First-principles data

DFT (PBEsol) run on B2Mo2V(101) surface [P4/mbm], 6.9 Å thick layer finished: E_vac − E_F = 4.04 eV
r2SCAN meta-GGA run on Ag6Ca2Zn(10-10) surface [P-3m1], 10.1 Å thick layer finished: E_vac − E_F = 3.27 eV
DFT (PBEsol) run on Ni2AlP [P21/c], (001) surface, 7.8 Å film finished: E_vac − E_F = 4.65 eV
r2SCAN meta-GGA run on Ba2In(010) surface [Pnma], 11.7 Å thick layer finished: E_vac − E_F = 2.51 eV
r2SCAN+rVV10 run on Al4CuNi2Pt(110) surface [P4mm], 6.2 Å thick layer finished: E_vac − E_F = 4.87 eV
rev-vdW-DF2 run on GePd4(100) surface [Cmmm], 6.0 Å thick layer finished: E_vac − E_F = 5.03 eV
MS-PBEl run on CoRh2, (0001)-oriented film, ~13 Å thick ({111} of the parent cubic lattice), outermost Rh replaced by Ag finished: E_vac − E_F = 4.75 eV
vdW-DF2 run on Ga3Mg2Ni, (010)-oriented film, thickness ≈ 8 Å, indices referred to the ordered cell, Cd substituted for the outermost Mg finished: E_vac − E_F = 4.52 eV
HSE06 hybrid DFT run on MgNi4P2(11-20) surface [R-3m], 3.8 Å thick layer finished: E_vac − E_F = 4.36 eV
DFT (PBEsol) run on Ba2NaO6Ru(110) surface [Fm-3m], 11.6 Å thick layer finished: E_vac − E_F = 4.43 eV
r2SCAN+rVV10 run on WMoCrC3 [P3m1], (11-20) surface, 5.7 Å film finished: E_vac − E_F = 4.53 eV
HSE06 hybrid DFT run on AgIn3(11-20) surface [P-6m2], 9.7 Å thick layer (remark: doubtful: the cells may differ in a second way, such as a distortion that only some of them made, so their differences needn't come from the stated change) finished: E_vac − E_F = 3.94 eV
DFT (PBEsol) run on B2LaNRh2(100) surface [I4/mmm], 5.8 Å thick layer finished: E_vac − E_F = 3.98 eV
r2SCAN+SOC run on V2Rh3 [Immm], (110) surface, 4.3 Å film finished: E_vac − E_F = 4.73 eV
DFT (PBEsol) run on Au4In2Sb(10-11) surface [R-3m], 9.4 Å thick layer finished: E_vac − E_F = 4.58 eV
HSE06 hybrid DFT run on CuHfSi4Zr(001) surface [Cmcm], 5.5 Å thick layer finished: E_vac − E_F = 4.37 eV
HSE06 hybrid DFT run on MoTa3(100) surface [C2/m], 9.2 Å thick layer finished: E_vac − E_F = 4.82 eV
rMS-RPBEl run on Hf2In3Zr, (010)-oriented film, film thickness ca. 13 Å, Miller indices {110} in the underlying tetragonal lattice, Sn substitution at the outermost In positions finished: E_vac − E_F = 3.57 eV
HSE06 hybrid DFT run on BPd2(110) surface [Pnnm], 10.4 Å thick layer finished: E_vac − E_F = 4.36 eV
optB88-vdW run on Al2Ti3W3(10-10) surface [R32], 6.1 Å thick layer finished: E_vac − E_F = 4.18 eV
mBEEF run on MoIr3 [P63/mmc], (0001) surface, 6.6 Å film finished: E_vac − E_F = 5.56 eV
r2SCAN meta-GGA run on Ru4Ta5W(101) surface [P4/mmm], 9.4 Å thick layer finished: E_vac − E_F = 4.35 eV
DFT (PBEsol) run on Hf5Rh4Ru(110) surface [P4/mmm], 9.3 Å thick layer finished: E_vac − E_F = 4.16 eV
r2SCAN meta-GGA run on AsHfPd(10-10) surface [P-62m], 5.7 Å thick layer finished: E_vac − E_F = 3.90 eV